optB88-vdW gives Se substituting for Te in Cs2TeI6 in Fm-3m (1 in 4) a substitution energy E_sub of 0.68 eV. MACE-MPA-0 (machine-learned potential) predicts that an As atom occupying a Sb lattice site (As_Sb) in CaZn₂Sb₂ in #164 (1 of 12 replaced) has a substitution energy E_sub of -0.33 eV. DFT (LDA) predicts that Te substituting for Sb (next to 1 Ga and 3 In) in Ga2InAsSb2 in P3m1 (1 in 8) (remark: doubtful: it includes the strain energy of another functional's geometry) has a substitution energy E_sub of -0.10 eV. PET-MAD-S 1.6 (machine-learned potential) gives an As atom occupying a Ge lattice site (As_Ge) in SiGe in #156 (1 of 18 replaced) a substitution energy E_sub of 0.19 eV.